First-principles data

crystal, space group, system, method, remark, substitution energy E_sub [eV]
KTaO₃, C2/m, "Ge atom occupying a Ta lattice site (Ge_{Ta}), 1 out of 6", PBEsol, -, 6.55
Ta₂Mn₃Ge, R3̄m, "Mo atom occupying a Ta lattice site (Mo_{Ta}), 1 out of 8", optB86b-vdW, doubtful: it includes the strain energy of another functional's geometry, 0.54
Ti₂WNi, Fm3̄m, "Zr atom occupying a Ti lattice site (Zr_{Ti}), 1 out of 16", PBEsol, -, 0.52
Mg₅Ag₂Zn, Pbam, "Li atom occupying a Zn lattice site (Li_{Zn}), 1 out of 4", SevenNet-l3i5 (machine-learned potential), -, 0.05
GaAl₃As₄, Cm, "B atom occupying a Ga lattice site (B_{Ga}) (site 1 of 2), 1 out of 4", HSE06, doubtful: it includes the strain energy of another functional's geometry, 1.93
Ba₅Nb₄O₁₅, P3̄m1, "Ru atom occupying a Nb lattice site (Ru_{Nb}) (6-fold site), 1 out of 4", HSE06, doubtful: it includes the strain energy of another functional's geometry, 7.05
MgVO₃, Cmcm, "Nb atom occupying a vanadium lattice site (Nb_{V}), 1 out of 8", PBEsol, -, 0.32
Mg₄YAu₅, P4/mmm, "Zn atom occupying an Au lattice site (Zn_{Au}) (site 1 of 3), 1 out of 20", SOGGA11, -, 0.82
Y₂ZnGeN₄, Pm, "As atom occupying a N lattice site (As_{N}) (next to 2 Ge), 1 out of 16", SevenNet-l3i5+D3(BJ) (machine-learned potential), -, -0.94
Sr₃CaAl₈, P3m1, "La atom occupying a Sr lattice site (La_{Sr}) (next to 12 Al and 4 Sr), 1 out of 9", WC, doubtful: it includes the strain energy of another functional's geometry, -0.62
CaSb, P6̄2m, "Cd atom occupying a Sb lattice site (Cd_{Sb}) (site 2 of 2), 1 out of 18", r2SCAN, doubtful, 1.13
black P, Cmce, "substitutional Cl impurity (Cl_{P}), 1 out of 24", SCAN+rVV10, doubtful: it includes the strain energy of another functional's geometry, 1.92